Calculated properties

Within PBE, Li2VNbO6 (space group #146) is found to have a formation enthalpy of -2.45 eV per atom.
HfNbSi (space group #62) was studied in MACE-MPA-0 (machine-learned potential), where its formation enthalpy equals -0.72 eV per atom.
Ta3CN2 (space group #155) was studied in PBE (remark: doubtful: it includes the strain energy of another functional's geometry), where its formation enthalpy equals -0.85 eV per atom.
Within PBE, Sr2TiPbO6 (space group #123) is found to have a formation enthalpy of -2.31 eV per atom.
Within WC, ZrPt3Si4 (space group #6) (remark: doubtful: it includes the strain energy of another functional's geometry) is found to have a formation enthalpy of -0.60 eV per atom.
CoPt3Ge2Si2 (space group #99) was studied in r2SCAN (remark: doubtful: it includes the strain energy of another functional's geometry), where its formation enthalpy equals -0.33 eV per atom.
Sr3Ti2PbO9 (space group P4/mmm) was studied in SevenNet-l3i5 (machine-learned potential), where its formation enthalpy equals -2.60 eV per atom.
Within r2SCAN, TaNbSe5 (space group #107) (remark: doubtful: it includes the strain energy of another functional's geometry) is found to have a formation enthalpy of -0.35 eV per atom.
Within r2SCAN, WTi3O8 (space group #65) (remark: doubtful: it includes the strain energy of another functional's geometry) is found to have a formation enthalpy of -2.98 eV per atom.
BiVO4 (space group #65) was studied in r2SCAN, where its formation enthalpy equals -1.80 eV per atom.
Within PBEsol, LaTaN2O (space group Fmmm) is found to have a formation enthalpy of -2.08 eV per atom.
LiPb2ReO6 (space group #225) was studied in SevenNet-l3i5 (machine-learned potential), where its formation enthalpy equals -1.46 eV per atom.